First-principles data

RhPdO2 (R-3m), -2% uniaxial strain along [11-20]
functional: r2SCAN meta-GGA
V/N: 11.9 Å³ per atom